{"formula": "AcFePb2O6", "sg": "R3", "xc": "PBEsol", "highest spin moment of any atom [μ_B]": 3.833}
{"formula": "CrAlSe3", "sg": "P21/m", "case": "sheet, 1 layer", "xc": "revTPSS", "highest spin moment of any atom [μ_B]": 3.020}
{"formula": "Gd2BiO2", "sg": "I4/mmm", "case": "(100) surface, 3.9 Å thick layer", "xc": "HSE06", "highest spin moment of any atom [μ_B]": 6.904}
{"formula": "Sr3LaFe4O12", "sg": "Im-3m", "xc": "HSEsol", "highest spin moment of any atom [μ_B]": 3.743}
{"formula": "CaVF4", "sg": "I41md", "xc": "PBEsol", "highest spin moment of any atom [μ_B]": 2.356}
{"formula": "CeCuOTe", "sg": "P4/nmm", "xc": "r2SCAN", "highest spin moment of any atom [μ_B]": 0.921}
{"formula": "KTmS2", "sg": "R-3m", "xc": "r2SCAN", "highest spin moment of any atom [μ_B]": 1.893}
{"formula": "LiTiSi2O6", "sg": "C2/c", "case": "(001) surface, 5.0 Å film", "xc": "HSE06", "highest spin moment of any atom [μ_B]": 0.138}
{"formula": "Zr6CrN7", "sg": "R-3m", "case": "neutral Cr-on-Zr antisite (site 3 of 3), 42-atom cell", "xc": "HSE12s", "highest spin moment of any atom [μ_B]": 2.680}
{"formula": "perovskite NaCoF3", "case": "(100) surface, 11.2 Å thick layer", "xc": "HISS", "remark": "not the ground state", "highest spin moment of any atom [μ_B]": 2.746}
{"formula": "MoBr3", "sg": "Pmmn", "xc": "MS1", "highest spin moment of any atom [μ_B]": 2.120}
{"formula": "KMnVF6", "sg": "P312", "case": "(11-20) surface, 8.2 Å thick layer", "xc": "r²SCAN+rVV10", "highest spin moment of any atom [μ_B]": 4.412}